Computed values

- NaSnSb (No. 186): HSE06 computed minimum direct band gap 0.621 eV
- SrN6 (No. 11), [100] axis strained uniaxially by +1.5%: PET-OMAD-S (machine-learned potential) E_strained − E_unstrained 0.651 meV/atom, stress along the uniaxial loading direction (positive for tension) 0.965 GPa
- NbSn (No. 198): PET-OMat-S (machine-learned potential) volume 20.5 Å3/atom
- Ti2ZnGa3 (Cmmm), -1.5% uniaxial strain along [100]: r2SCAN near-Fermi-level density of states (DOS, window half-width ≈ 0.2 eV) 0.401 states/eV per atom, E_strained − E_unstrained 1.946 meV/atom, stress along the uniaxial loading direction (positive for tension) -2.695 GPa
- Ni2GaSnAl (No. 8): r2SCAN+rVV10 volume 14.7 Å3/atom
- Sr3MoO6 (No. 14), +2% (100) biaxial strain: r2SCAN d_max from O to its first coordination shell 1.951 Å, strain perpendicular to the (100) plane -1.916 %
- SmLuSi (I4/mmm): PBEsol density ρ 7.787 g/cm^3, mean nearest-neighbour distance 2.998 Å, a-axis length 4.369 Å, cell length c 15.79 Å, mean bond length between the Lu site and its 8 nearest neighbours 3.016 Å
- Re2SSeTe2 (P3m1): rVV10 bulk modulus 38 GPa
- OCl2 (No. 141), at a pressure of 2 GPa: rev-vdW-DF2 conduction-band effective mass 0.54 m_e
- Pt4Al5Ge (No. 65): r2SCAN E_f -0.71 eV/atom
- anosovite-type Ta3N5, ε = +3% along [001], all other strain components zero: mTASK computed E_g 1.89 eV
- Ca3ScNSb2 (Immm), -0.5% uniaxial strain along [010]: r2SCAN E_strained − E_unstrained 0.271 meV/atom, stress along the uniaxial loading direction (positive for tension) -0.654 GPa